DFT results

1. Hg3Cd2Se2Te3 (space group Imm2): PBEsol distance from Se to its farthest first-shell neighbor 2.696 Å
2. In2SeS (space group Pm), -2% uniaxial strain along [100]: PBE+D3(BJ) distance from Se to its farthest first-shell neighbor 2.646 Å, ⟨ε⊥⟩ 0.572 %
3. Ge4SSeTe2 (space group C2/m), at 3 GPa: LDA distance from Se to its farthest first-shell neighbor 2.737 Å, relative change in volume ΔV/V0 -4.142 %
4. cobalt(II) selenide (space group Cmcm): PBE distance from Se to its farthest first-shell neighbor 2.472 Å